Simulation summary

Fr2RbScAt6 (space group #225) | r2SCAN+rVV10 | ⟨V_Bader⟩(Fr): 53.2 Å3 | ⟨V_Bader⟩(Rb): 26.6 Å3 | ⟨V_Bader⟩(Sc): 11.8 Å3 | ⟨V_Bader⟩(At): 62.1 Å3
scandium cobalt boride (Sc2CoB6) (space group #55) | DFT-r2SCAN | magnetisation μ_0M: 0.16 T | electron spin polarisation at ε_F: 44 %